Calculations on P substituting for Se (site 1 of 2) in Cd3Se2Te [P21] (1 in 8) with LAK (remark: doubtful: it includes the strain energy of another functional's geometry) yield a substitution energy of 2.28 eV.

Calculations on ThCr2Si2-type Pd2BaAs2 [#139] with PET-OMAD-S (machine-learned potential) yield a volume of 20.6 Å³/atom.

Calculations on an orthorhombic nickel monosilicide(110) slab [#59] (8.9 Å film) with DFT-PBE yield a work function of 4.77 eV. Experimentally, NiSi (Pnma) has a work function of 4.82 eV.

Calculations on an orthorhombic SbVTe4(100) slab [#31] (3.6 Å film) with DFT-PBE yield an electron affinity of 4.32 eV.

Calculations on an O atom occupying a N lattice site (O_N) (site 2 of 2) in trigonal molybdenum mononitride [#159] (1 in 16) with rev-vdW-DF2 yield a density of states within about 0.4 eV of the Fermi level of 0.372 states/eV per atom.

Calculations on a two-dimensional crystal of tungsten(IV) sulfide with hybrid DFT (HSE06) yield an electron affinity of 3.58 eV.

With DFT-PBEsol, we obtain for orthorhombic BiInAuCo [#31] a lattice constant a of 3.370 Å, a lattice constant b of 7.043 Å, a lattice constant c of 6.709 Å, a density of 12.09 g/cm³, a mean distance to the nearest neighbour of 2.638 Å and a shortest distance between two atoms of 2.589 Å.

Calculations on a rhombohedral Pb5S3Te2(11-20) slab [#166] (4.3 Å film) with DFT (LDA) yield a calculated band gap of 1.38 eV.

With PBE+D3(BJ), we obtain for an As atom occupying a S lattice site (As_S) (next to 1 Ti and 2 Zr) in monoclinic TiZrS2Se2 [#6] (1 in 8) a substitution energy of 2.22 eV.

Calculations on a Te atom occupying a S lattice site (Te_S) (next to 1 Sn and 2 Zr) in monoclinic SnZrS4 [#10] (1 in 16) with PBE+D3(BJ) yield a lattice constant a of 5.796 Å, a lattice constant b of 3.667 Å, a lattice constant c of 6.435 Å, a mean distance from the doped site to its 3 nearest neighbours of 2.935 Å and a change in volume per atom of 2.489 %.

With WC, we obtain for trigonal TiSnO4 [#149] (remark: doubtful: it includes the strain energy of another functional's geometry) an energy of formation of -2.14 eV/atom.

With PBE+D4, we obtain for cubic NaO3Br [#198] an energy of formation of -0.60 eV/atom. In experiments on it, the formation enthalpy is -342.8 kJ/mol.

Calculations on a monoclinic ditantalum pentoxide(001) slab [#12] (13.8 Å film) with LAK (remark: doubtful: it includes the strain energy of another functional's geometry) yield a surface energy of 0.90 J/m2.

With DFT-PBEsol, we obtain for cubic HfV2Si [#225] (remark: doubtful) an energy of formation of -0.19 eV/atom.

Calculations on an Al atom occupying a W lattice site (Al_W) in hexagonal WTaSe2Te2 [#187] (1 in 4) with rev-vdW-DF2 yield a lattice constant a of 3.489 Å, a lattice constant c of 13.47 Å, a mean distance from the doped site to its 6 nearest neighbours of 2.741 Å and a change in volume per atom of 0.997 %.

Calculations on a rhombohedral Al2PAs(11-20) slab [#160] (5.9 Å film) with PBE+D3 yield a calculated smallest direct gap of 0.285 eV.

With DFT-PBEsol, we obtain for a Ga atom occupying an Ag lattice site (Ga_Ag) (9-fold site) in trigonal AgYMg [#157] (1 in 9) a density of states within about 0.4 eV of the Fermi level of 0.815 states/eV per atom.

Calculations on V3CrTe6 [R-3] with revPBE yield a density of states within about 0.4 eV of the Fermi level of 0.700 states/eV per atom, a spin polarisation near the Fermi level of 79.30 % and a largest spin moment on one atom of 2.918 μB.

With rev-vdW-DF2, we obtain for a wurtzite zinc telluride(11-20) slab [#186] (8.7 Å film) an ionization energy of 5.53 eV. In experiments on ZnTe (phase not stated), the ionisation energy is 5.76 eV (photothreshold).

Calculations on the (010) surface of Ga3Al2As5 [Cm] (4.0 Å film) with DFT-PBEsol yield an electron affinity of 3.77 eV.

Calculations on the (11-20) surface of wurtzite GaP [P63mc] (7.6 Å film) with DFT (LDA) yield a mean distance to the nearest neighbour of 2.299 Å, a distance between the film's outermost nuclei of 6.060 Å and a shortest distance between two atoms of 2.277 Å.

Calculations on a N atom occupying an O lattice site (N_O) (1-fold site) in orthorhombic AuBiO3 [#40] (8.33% N) with DFT-PBEsol yield a lattice constant a of 5.667 Å, a lattice constant b of 13.29 Å, a lattice constant c of 3.936 Å and a change in volume per atom of -0.154 %.

Calculations on tetragonal tin(IV) oxide [#82] with DFT-PBE yield a lattice constant a of 10.04 Å, a lattice constant c of 5.789 Å, a density of 3.432 g/cm³, a mean distance to the nearest neighbour of 1.960 Å and a shortest distance between two atoms of 1.958 Å. Experimentally, SnO2 (tetragonal, hexagonal or orthorhombic) has a density of 6.95 g/cm³.

With DFT-PBE, we obtain for a monoclinic Nb2Ta3(001) slab [#12] (5.1 Å film) a density of states within about 0.2 eV of the Fermi level of 1.059 states/eV per atom.

Calculations on a neutral missing Ni atom (v_Ni) (site 2 of 2) in orthorhombic Ni3CoSi8 [#47] (24-atom cell) with TPSS yield a density of states within about 0.4 eV of the Fermi level of 0.248 states/eV per atom.

Calculations on YAP (yttrium monoaluminate) with HSE06@PBE yield a calculated band gap of 7.71 eV.

Calculations on a D019 Co3Mo(0001) slab [#194] (8.2 Å film) with DFT-PBE yield a work function of 5.02 eV.

Calculations on a neutral Ga vacancy (site 1 of 2) in InGa2Al3N6 [P3m1] (48-atom cell) with DFT-PBE yield a mean outward shift of the defect site's first shell of neighbours of 0.192 Å and a largest shift of a host atom of 0.213 Å.

Calculations on CdHgTe2 [P4/mmm] with DFT (LDA) yield a density of 8.945 g/cm³, a mean distance to the nearest neighbour of 2.967 Å, a mean distance from Cd to its 6 nearest neighbours of 2.977 Å and a mean distance from Hg to its 6 nearest neighbours of 2.977 Å.

With DFT-PBE, we obtain for a Sb atom occupying a Se lattice site (Sb_Se) (site 2 of 3) in trigonal Hg2SSe [#156] (1 in 9) a lattice constant a of 4.341 Å, a lattice constant c of 21.47 Å, a mean distance from the doped site to its 4 nearest neighbours of 2.750 Å and a change in volume per atom of 0.977 %.

Calculations on the (001) surface of RuNiGe2 [P21] (4.7 Å film) with DFT-PBEsol (remark: doubtful) yield a density of states within about 0.2 eV of the Fermi level of 0.464 states/eV per atom.

Calculations on cubic platinum [#225] with DFT-PBEsol (remark: doubtful) yield a density of states within about 0.4 eV of the Fermi level of 1.486 states/eV per atom.